Simulation summary

Task: estimate the DFT (r2SCAN) result for Co5Zn2GeB2 (space group P4/mbm).
Answer: average Bader volume per Co atom 10.6 Å^3, average Bader volume per Zn atom 10.4 Å^3, average Bader volume per Ge atom 12.7 Å^3 and average Bader volume per B atom 7.2 Å^3

Task: estimate the DFT (r2SCAN) result for Hf6CN5 (space group C2/m).
Answer: average Bader volume per Hf atom 11.1 Å^3, average Bader volume per C atom 13.2 Å^3 and average Bader volume per N atom 12.3 Å^3

Q: What does DFT (r2SCAN) give for Sr2IrSi2 (space group C2/m)?
A: The average Bader volume per Sr atom is 20.3 Å^3, the average Bader volume per Ir atom is 28.2 Å^3 and the average Bader volume per Si atom is 25.3 Å^3.

Task: estimate the r2SCAN+rVV10 result for CeSeSI2 (space group C2/m).
Answer: average Bader volume per Ce atom 19.3 Å^3, average Bader volume per Se atom 33.2 Å^3, average Bader volume per S atom 28.6 Å^3 and average Bader volume per I atom 46.3 Å^3

Task: estimate the DFT (r2SCAN) result for LaPdAgSn2 (space group P4/nmm).
Answer: average Bader volume per La atom 24.2 Å^3, average Bader volume per Pd atom 23.0 Å^3, average Bader volume per Ag atom 22.4 Å^3 and average Bader volume per Sn atom 24.1 Å^3

Q: What does DFT (r2SCAN) give for Mg2PdSn (space group P4/mmm)?
A: The average Bader volume per Mg atom is 6.4 Å^3, the average Bader volume per Pd atom is 30.3 Å^3 and the average Bader volume per Sn atom is 34.5 Å^3.

Q: What does DFT (r2SCAN) give for YMgAg6 (space group C2/m)?
A: The average Bader volume per Y atom is 14.9 Å^3, the average Bader volume per Mg atom is 6.3 Å^3 and the average Bader volume per Ag atom is 21.5 Å^3.

Task: estimate the DFT (r2SCAN) result for Sr2PdAgIn4 (space group Amm2).
Answer: average Bader volume per Sr atom 20.2 Å^3, average Bader volume per Pd atom 25.1 Å^3, average Bader volume per Ag atom 25.0 Å^3 and average Bader volume per In atom 28.3 Å^3

Q: What does DFT (r2SCAN) give for Y2Ni4GeSb3 (space group P-4m2)?
A: The average Bader volume per Y atom is 16.1 Å^3, the average Bader volume per Ni atom is 15.1 Å^3, the average Bader volume per Ge atom is 18.6 Å^3 and the average Bader volume per Sb atom is 23.8 Å^3.

Q: What does r2SCAN+rVV10 give for RbInPaCl6 (space group P-31c)?
A: The average Bader volume per Rb atom is 29.3 Å^3, the average Bader volume per In atom is 32.6 Å^3, the average Bader volume per Pa atom is 19.7 Å^3 and the average Bader volume per Cl atom is 35.4 Å^3.

Task: estimate the DFT (r2SCAN) result for Pd2Ag2Ga7 (space group C2/m).
Answer: average Bader volume per Pd atom 17.9 Å^3, average Bader volume per Ag atom 18.4 Å^3 and average Bader volume per Ga atom 15.5 Å^3

Task: estimate the DFT (r2SCAN) result for Ti3Ni (space group Cmcm).
Answer: average Bader volume per Ti atom 13.0 Å^3 and average Bader volume per Ni atom 21.6 Å^3

Q: What does DFT (r2SCAN) give for BaIn3Sn2 (space group C2/m)?
A: The average Bader volume per Ba atom is 30.3 Å^3, the average Bader volume per In atom is 28.4 Å^3 and the average Bader volume per Sn atom is 35.7 Å^3.

Task: estimate the r2SCAN+U result for Li2RaMnV2O8 (space group P-3).
Answer: average Bader volume per Li atom 3.2 Å^3, average Bader volume per Ra atom 25.3 Å^3, average Bader volume per Mn atom 9.8 Å^3, average Bader volume per V atom 7.5 Å^3 and average Bader volume per O atom 15.2 Å^3

Q: What does DFT (r2SCAN) give for LaNiZn4 (space group P-6m2)?
A: The average Bader volume per La atom is 22.1 Å^3, the average Bader volume per Ni atom is 15.4 Å^3 and the average Bader volume per Zn atom is 16.0 Å^3.

Q: What does r2SCAN+U give for trineptunium octoxide (space group Cmmm)?
A: The average Bader volume per Np atom is 14.7 Å^3 and the average Bader volume per O atom is 15.2 Å^3.